First-principles data

intermetallic Fe₂CoPd (P4/mmm)
functional: RPBE
magnetization M: 1.95 μ_B/atom

CuCl₂ (copper chloride), sheet, ΔL/L_0 = +3% along the in-plane direction orthogonal to a shortest lattice vector, other dimensions clamped
functional: HSE06
remark: doubtful
magnetization M: 0.33 μ_B/atom

V2SiO2, sheet
functional: RPBE
magnetization M: 0.63 μ_B/atom

Co₄InAlO₇ (cobalt indium aluminum oxide) (P6₃/mmc)
functional: r2SCAN
magnetization M: 0.00 μ_B/atom

cubic SrRuO₃ (Pm3̄m)
functional: PBE+U
remark: not the ground state
magnetization M: 0.42 μ_B/atom
measured: SrRuO3 (orthorhombic): saturation moment per atom = 0.28 μB (low temperature)

intermetallic FePtAuNi (Pmmm), at 4 GPa
functional: PBE
magnetization M: 0.00 μ_B/atom

MgFeO2 (Pmmm), +1% biaxial strain in the (001) plane, other dimensions held
functional: PBEsol
magnetization M: 0.00 μ_B/atom

BaSr₂V₆O₁₅ (barium strontium vanadium oxide) (C2)
functional: PBE+U
magnetization M: 0.00 μ_B/atom

Li₃Ni₃TeO₈ (R3̄m), (0001) plane strained biaxially by -2.4%
functional: PBEsol
magnetization M: 0.33 μ_B/atom

RuFeAl2 (P4/mmm), at 4 GPa
functional: PBE
remark: doubtful
magnetization M: 0.21 μ_B/atom

LaMnO3 (Pm-3m), at 9 GPa
functional: LDA
magnetization M: 0.64 μ_B/atom

TaReS₄ (tantalum rhenium sulfide) (P6̄m2)
functional: LDA
magnetization M: 0.00 μ_B/atom

VSnS2Se2 (P3m1)
functional: LDA
magnetization M: 0.17 μ_B/atom

Li₂MnV₃O₈ (lithium manganese vanadium oxide) (R3m)
functional: LAK
magnetization M: 0.57 μ_B/atom

hedenbergite (CaFeSi₂O₆), (100) plane strained biaxially by -1%
functional: PBEsol
magnetization M: 0.40 μ_B/atom

MnCuTe₂ (manganese copper telluride) (P3̄m1)
functional: PBEsol
magnetization M: 0.99 μ_B/atom

1T-MnTe₂
functional: r2SCAN
magnetization M: 1.04 μ_B/atom

TiFe₃O₆ (titanium iron oxide) (R3)
functional: LDA
magnetization M: 0.40 μ_B/atom

cubic Laves phase Be₂Ti, at 9 GPa
functional: PBEsol
magnetization M: 0.34 μ_B/atom

ZnNi₂O₄ (zinc nickel oxide) (Imma), uniaxial [100] strain of -2.25%, laterally clamped
functional: PBE
magnetization M: 0.13 μ_B/atom

VMoSSe₃ (P3m1)
functional: LDA
magnetization M: 0.03 μ_B/atom

NdOCl (Cmme), +1% uniaxial strain along [100]
functional: PBE
magnetization M: 0.00 μ_B/atom

Pd2PtNi5 (Cmmm)
functional: r2SCAN
magnetization M: 0.63 μ_B/atom

intermetallic Fe₃CoPd₄Ni₄ (Pmm2)
functional: PBEsol
magnetization M: 1.20 μ_B/atom

CaFe2PAs (P3m1), at 4 GPa
functional: PBEsol
magnetization M: 0.02 μ_B/atom

BaSrMn₂O₆ (barium strontium manganese oxide) (P6̄m2), under uniaxial strain of +2.4% in the [11̄00] direction
functional: PBE
remark: not the ground state
magnetization M: 0.60 μ_B/atom

MnFePtPd9 (P3m1), on the lattice of MnFePtNi9
functional: PBEsol
magnetization M: 0.65 μ_B/atom

TiCrCN (R3m)
functional: PBE
remark: not the ground state
magnetization M: 0.49 μ_B/atom

intermetallic TaWCr₃Fe (P3̄m1)
functional: PBE
magnetization M: 0.00 μ_B/atom

intermetallic PdFe₅ (P6̄m2)
functional: revPBE
magnetization M: 2.19 μ_B/atom

L11 PtCo
functional: LDA
remark: not the ground state
magnetization M: 0.00 μ_B/atom
measured: PtCo (tetragonal, P4/mmm): saturation moment per atom = 1.18 μB

zincochromite (ZnCr₂O₄), FM spin arrangement
functional: PBEsol+U
magnetization M: 0.86 μ_B/atom